PBEsol predicts that an interstitial C atom at the asymmetric 53° (12 -10 -2 3)/(-4 -6 10 13) GB in hcp Ru (123 sites prescreened with a machine-learned potential, this one at rank 3 from the most stable, 0.77 solute atoms per square nanometre) (remark: not checked against measurements) has a segregation energy relative to the most stable bulk Ru site (negative = bound) of -1.47 eV.